DFT results

Li2RaSiSe4 (space group I-42m)
functional: DFT-r2SCAN
ΔEf: -1.40 eV atom⁻¹

tetragonal CuHg2AlSe4 (space group I-42m, No. 121)
functional: DFT-HSE06
remark: doubtful: it includes the strain energy of another functional's geometry
ΔEf: -0.55 eV atom⁻¹

tetragonal Ta2Co3Al3 (space group P4mm, No. 99)
functional: DFT (LDA)
remark: doubtful: it includes the strain energy of another functional's geometry
ΔEf: -0.30 eV atom⁻¹

monoclinic La3In2Ge4 (space group C2/m, No. 12)
functional: PET-OMAD-S (machine-learned potential)
ΔEf: -0.62 eV atom⁻¹

orthorhombic Sn4Zn4Te3Se5 (space group Cmm2, No. 35), Cmm2 ordered phase, 42% dissimilar pairs
functional: MACE-MPA-0 (machine-learned potential)
remark: doubtful: it includes the strain energy of another functional's geometry
ΔEf: -0.39 eV atom⁻¹

Fe3Al2Sn (space group P-3m1)
functional: DFT-HSE06
remark: doubtful: it includes the strain energy of another functional's geometry
ΔEf: 0.26 eV atom⁻¹

tetragonal TiIr4Al3 (space group P4/mmm, No. 123)
functional: DFT-r2SCAN
ΔEf: -1.06 eV atom⁻¹

orthorhombic Zr3Pt4Ge4 (space group Immm, No. 71)
functional: DFT-r2SCAN
ΔEf: -0.89 eV atom⁻¹

orthorhombic Sc3ZnN (space group Cmcm, No. 63)
functional: vdW-DF2
remark: doubtful: it includes the strain energy of another functional's geometry
ΔEf: -0.92 eV atom⁻¹

rhombohedral Hf3TiS8 (space group R-3m, No. 166)
functional: r2SCAN+D3(BJ)
ΔEf: -1.80 eV atom⁻¹

carbon dioxide-III (space group Cmce, No. 64)
functional: r2SCAN+D3(BJ)
ΔEf: -1.40 eV atom⁻¹

monoclinic Cs2Hg2S3 (space group C2/m, No. 12)
functional: r2SCAN+D3(BJ)
remark: doubtful: it includes the strain energy of another functional's geometry
ΔEf: -0.80 eV atom⁻¹

CrTeO6 (space group P4/mmm)
functional: DFT-r2SCAN
ΔEf: -0.95 eV atom⁻¹

monoclinic Ba5BiSbO2 (space group Cm, No. 8)
functional: SevenNet-0+D3(BJ) (machine-learned potential)
ΔEf: -1.71 eV atom⁻¹

tetragonal SnIn2Se2Te2 (space group I-4m2, No. 119)
functional: WC
remark: doubtful: it includes the strain energy of another functional's geometry
ΔEf: -0.25 eV atom⁻¹

hexagonal V3Hf3GeSi2 (space group P-62m, No. 189)
functional: GAM
ΔEf: -0.33 eV atom⁻¹

orthorhombic Mo6W5Ru (space group Immm, No. 71)
functional: DFT-r2SCAN
ΔEf: 0.06 eV atom⁻¹

FeCo2Pd (space group P3m1)
functional: PET-OMat-S (machine-learned potential)
ΔEf: 0.07 eV atom⁻¹

hexagonal ScIn3C3 (space group P6_3/mmc, No. 194)
functional: r2SCAN+rVV10
ΔEf: 0.38 eV atom⁻¹

tetragonal HfPd2NiGe2 (space group P-4m2, No. 115)
functional: DFT-PBEsol
ΔEf: -0.37 eV atom⁻¹

trigonal In3GaAs2Sb2 (space group P3m1, No. 156)
functional: DFT-r2SCAN
ΔEf: -0.25 eV atom⁻¹

monoclinic C2H6Zn (space group P2_1/c, No. 14)
functional: r2SCAN+D3(BJ)
ΔEf: -0.08 eV atom⁻¹

tetragonal LuAg4 (space group I4/m, No. 87)
functional: DFT-HSE06
ΔEf: -0.21 eV atom⁻¹

trigonal PbBeZn2Se4 (space group P3m1, No. 156)
functional: DFT-PBEsol
ΔEf: -0.52 eV atom⁻¹